Simulation summary

Formula & Space group & Functional & Result \\
\hline
Mg$_{5}$NiAg & No. 123 & DFT (r2SCAN) & Drude plasma energy ħΩ_p 6.72 eV; RMS Fermi velocity 8.78 ×10⁵ m/s; resistivity–mean free path product (ρλ) 10.1 ×10⁻¹⁶ Ω m²; minimum unscreened plasma frequency 6.68 eV; maximum plasma frequency 6.82 eV; ρλ product along the best axis 10.0 ×10⁻¹⁶ Ω m² \\
LaNiC$_{2}$ & No. 9 & DFT (r2SCAN) & L* 71; colour parameter a* -1; CIELAB b* 2; colour coordinate C* (CIELAB) 2 \\
CdIrF6 & R-3 & DFT (r2SCAN) & net magnetization 0.10 T \\
Ta$_{3}$Nb$_{2}$Mo & No. 11 & DFT (r2SCAN) & DOS at the Fermi level (SOC included) 1.00 per eV per atom \\
Tb$_{3}$NiGe$_{2}$ & No. 62 & DFT (r2SCAN) & 4p-projected electron count per Ge site in the occupied bands 3.2; centre of gravity of the occupied Ge 4p states with respect to the Fermi energy -2.28 eV \\
PuAl$_{2}$Si$_{2}$ & No. 74 & DFT (r2SCAN) & average atomic basin volume of plutonium from Bader analysis 20.4 Å3; average atomic basin volume of aluminum from Bader analysis 13.7 Å3; average atomic basin volume of silicon from Bader analysis 18.5 Å3 \\
Li$_{4}$Pu$_{3}$AsS$_{8}$ & No. 166 & r²SCAN shifted to the HSE06 gap & ordinary index n$_{o}$ at 589 nm (E ⊥ c) 3.12; refractive index n in the crystallographic c direction at λ = 589 nm 2.61 \\
Ca2Au2Al & C2/c & DFT (r2SCAN) & real part ε$_{1}$ of the complex permittivity for 633 nm light -12; imaginary dielectric function ε$_{2}$(633 nm) 11 \\